Simulation summary

According to PBEsol on HSE06 geometries, Sc_Hf–Ta_Hf in HfO2 (hafnia) in Pca21 (charge +1, spin 1/2, about C1 symmetry, nucleus: O with 3 Hf at 2.04 to 2.15 Å, 2.75 Å from the atom with the most spin) (remark: the electron may be partly the host's own) has an isotropic ¹⁷O hyperfine coupling a of -3.38 MHz, an axial ¹⁷O hyperfine coupling b (A∥ = a + 2b) of -4.76 MHz, a quadrupole coupling eQVzz/h of ¹⁷O of 1.98 MHz and a net spin on the atom (in its Voronoi cell) of 0.029 electrons. At the r2SCAN+rVV10 level, an O atom (in CH3O3S; bonded to S, and to Cu of the surface) of reacted MeSO3H (split into CH3O3S (on Cu) and H (on O)) on bare Cu2O(111) (coverage 0.81 per nm²) (remark: another termination may be more stable; the surface is metastable, as it has a lower form; includes a rearrangement of the slab; other products may be lower) shows a bond length O-S of 1.50 Å, a bond length O-Cu (to the surface) of 1.86 Å and a height above the adsorbate-free surface's top heavy atom of 1.3 Å.